First-principles data

Q: What does r2SCAN+U give for CaNiO3 (P6322)?
A: The formation energy is -1.84 eV/atom.

Q: What does r2SCAN give for AsLa$_{2}$Pd$_{6}$ (#225)?
A: The formation energy is -0.81 eV/atom.

Task: estimate the r2SCAN result for C$_{3}$Cr$_{2}$Er$_{2}$ (#12).
Answer: formation energy -0.39 eV/atom

Task: estimate the r2SCAN result for As$_{27}$Ga$_{26}$Zr (#216).
Answer: formation energy -0.44 eV/atom

Task: estimate the r2SCAN+rVV10 result for Na2BeB2O5 (C2/c).
Answer: formation energy -2.59 eV/atom

Q: What does r2SCAN give for Ca$_{3}$In$_{3}$Ni$_{2}$ (#189)?
A: The formation energy is -0.29 eV/atom.

Q: What does r2SCAN+rVV10 give for Rb2C2O4 (Pbam)?
A: The formation energy is -1.70 eV/atom.

Q: What does r2SCAN give for Fe$_{3}$Ir (#225)?
A: The formation energy is -0.16 eV/atom.

Q: What does r2SCAN give for ruthenium sesquisilicide (#60)?
A: The formation energy is -0.62 eV/atom.

Task: estimate the HSE06+D3 result for BiO$_{4}$Sc (#13).
Answer: formation energy -2.06 eV/atom

Q: What does r2SCAN+rVV10 give for AgGaMgSe$_{3}$ (#20)?
A: The formation energy is -0.82 eV/atom.

Q: What does r2SCAN+rVV10 give for Cu$_{2}$S$_{2}$SiTe$_{2}$Zn (#5)?
A: The formation energy is -0.40 eV/atom.